Computed values

compound, space group, case, method, remark, result
diamond cubic silicon, -, "carbon-nitrogen pair (C_Si–N_i), charge state +1, Cs symmetry", RPBE at r2SCAN's lattice, -, "bond length N-Si (the shortest at the defect, 64-site cell, one k-point) 1.711 Å; bond length C-Si (the shortest at the defect, 64-site cell, one k-point) 1.880 Å"
(0001) face of beta-Si3N4 bearing 6.0 NH2 and 6.0 NH species per square nanometre, -, surface N atom (bonded to 3 Si; 1.2 Å below the surface's top heavy atom; one of 3 alike), r2SCAN+rVV10, -, bond length N-Si 1.73 Å
alpha-quartz silica, -, "germanium-nitrogen pair (Ge_Si–N_O), defect charge 0, C1 point symmetry", r²SCAN, -, bond length N-Si (at the defect) 1.718 Å; net spin moment 1 μB
uncovered (110) face of molybdenum, -, "N atom (bonded to 3 Si, and to Mo of the surface) of intact adsorbed trisilylamine, surface coverage 0.89 nm⁻²", r2SCAN+rVV10, "partly dissociated, with a bond stretched by over 18%; at best metastable, as a reacted form is lower", bond length N-Si 1.82 Å; bond length N-Mo (to the surface) 2.27 Å; height above the adsorbate-free surface's top heavy atom 2.2 Å
4H-silicon carbide, -, "chlorine-nitrogen pair (Cl_C–N_i), 4H polytype, charge state -1, point group Cs", HSE06 at r2SCAN's lattice, further local modes may be missing, bond length N-Si (the shortest at the defect) 1.760 Å
diamond-cubic Ge, Fd-3m, "N on Ge's site next to Si on Ge's site, at the measured lattice, charge +1, C3v symmetry", HSE06, -, "bond length N-Si (at the defect, 64-site cell, one k-point) 1.917 Å"